Calculated properties

formula, symmetry, case, theory, result
ScInSe2, P63/mmc, "+2% biaxial strain in the (0001) plane, other dimensions held", GW (G₀W₀@HSE06), calculated Eg (direct) 2.267 eV
RaCd2Sb2, "P-3m1, trigonal", pressurized to 2 GPa, HISS+SOC, calculated Eg (direct) 0.636 eV
In4GeSb2S, "I-42m, tetragonal", -, HSE06, calculated Eg (direct) 0.251 eV
InAl3BiAs3, Pm, -, HSEsol, calculated Eg (direct) 0.728 eV
Rb2LiBi, "Cmcm, orthorhombic", under biaxial strain of +2% in the (001) plane, DSH, calculated Eg (direct) 1.331 eV
Co2SbAsTe2, "P21, monoclinic", -, r²SCAN+rVV10, calculated Eg (direct) 0.520 eV
BaCdPH, "P63mc, hexagonal", -, PBEsol, calculated Eg (direct) 1.441 eV
CdZnTe2, "P3m1, trigonal", -, evGW0@PBEsol, calculated Eg (direct) 1.549 eV
SrPbS2, "R-3m, rhombohedral", -, r2SCAN, calculated Eg (direct) 2.171 eV
Mg2C3, C2/m, "+3.6% uniaxial strain along [001], other dimensions held", HSE06, calculated Eg (direct) 2.723 eV; total energy per atom referenced to zero strain 7.179 meV atom⁻¹; longitudinal stress in uniaxial tension (+) or compression (−) 5.779 GPa
Cd5S4Se, "R3m, rhombohedral", -, HSE06, calculated Eg (direct) 1.682 eV
ZnInAlS4, "I-4, tetragonal", -, r²SCAN+D3(BJ)-ATM, calculated Eg (direct) 2.693 eV
CaCu2SiS4, "I-42m, tetragonal", +1.6% [100] uniaxial strain, QSGW, calculated Eg (direct) 3.798 eV
RbK4CuO2S, P4/mmm, -, HSE06, calculated Eg (direct) 2.724 eV
SrNbSbO6, Cm, -, PBEsol, calculated Eg (direct) 2.977 eV
MgSnP2O8, "C2/m, monoclinic", -, r2SCAN, calculated Eg (direct) 3.848 eV